With a mean-field microkinetic model on rev-vdW-DF2 (worse than guessing on published processes), we obtain for thermal ALD of NiAl on Al-terminated NiAl(100) from Ni(iPr-amd)2, then Al(CH3CH(CH2)CH3)3 (doses: 10 Pa for 2 s then 100 Pa for 10 s, with 5 s purges, iPr-amd: N,N'-diisopropylacetamidinate) (remark: this model missed its lab check; the model has no sink for the precursor's carbon, so any that stays limits growth; the cycles deposit an excess of the co-reactant's metal, with solid AlN favoured; the co-reactant alone keeps depositing its own metal) a net Al growth per cycle (400 °C) of 65000 atoms/nm² and a net Ni growth per cycle (400 °C) of 0.00 atoms/nm².
With a mean-field microkinetic model on r2SCAN+rVV10//rev-vdW-DF2 (worse than guessing on published processes), we obtain for thermal ALD of ZrAl3 on Al-terminated D023-ZrAl3(110) from Zr(N(CH3)2)3Cp, then AlH3(N(CH3)3) (doses: 10 Pa for 2 s then 100 Pa for 10 s, with 5 s purges) (remark: this model missed its lab check; the model has no sink for the precursor's carbon, so any that stays limits growth; the cycles deposit an excess of the co-reactant's metal, with solid AlN favoured; the co-reactant alone keeps depositing its own metal) a net Al growth per cycle (300 °C) of 4.1e+06 atoms/nm² and a net Zr growth per cycle (300 °C) of 0.00 atoms/nm².